Computed values

formula & space group & theory & remark & mixing enthalpy with respect to R$\bar{3}$ PdPt$_3$Se$_8$ and R$\bar{3}$ PdPt$_3$Te$_8$ [meV/atom] \\
\hline
Pt$_3$PdTe$_3$Se$_5$ & R3 & DFT-LDA & doubtful: it includes the strain energy of another functional's geometry & 14.51 \\
Pt$_3$PdTe$_7$Se & P1 & SCAN & doubtful: it includes the strain energy of another functional's geometry & 0.319 \\